Calculated properties

Formula & Symmetry & Case & Method & Remark & Substitutional energy [eV] \\
\hline
tetragonal niobium phosphide & I4$_1$md & titanium replacing niobium (TiNb), 1 of 18 replaced & DFT-r2SCAN & - & -0.1 \\
monoclinic ordered Ge$_{0.125}$Si$_{0.875}$ & P2$_1$/m & gallium replacing silicon (GaSi) (site 4 of 7), 1 of 28 replaced & DFT-r2SCAN & - & 0.6 \\
trigonal SSeZr & P3m1 & chlorine replacing selenium (ClSe), 1 of 9 replaced & PBE+D3(BJ) & - & -0.9 \\
cubic KNaTiF6 & F-43m & rubidium substitutional on potassium, site fraction 1/4 & DFT (LDA) & doubtful: it includes the strain energy of another functional's geometry & -0.1 \\